Q: What does r²SCAN+SOC give for hole transport in Al6Ge5 (space group No. 167) (remark: The undoped crystal's own electrons and holes change the coefficient by 10 μV/K or more up to 10¹⁸ per cm³ at 600 K and up to 10¹⁹ at 900 K, and the second set's often at heavier doping and lower temperature too. Those values, of which some even have their sign reversed, hang on the gap, and on giving electrons and holes the same relaxation time. r2SCAN usually makes a gap too narrow. HSE06 gives these bands a gap of 0.78 eV)?
A: The peak thermoelectric power factor per relaxation time at room temperature is 21 ×10¹⁰ W/(m K² s), the peak thermoelectric power factor per relaxation time at 600 K is 59 ×10¹⁰ W/(m K² s) and the peak thermoelectric power factor per relaxation time at 900 K is 98 ×10¹⁰ W/(m K² s).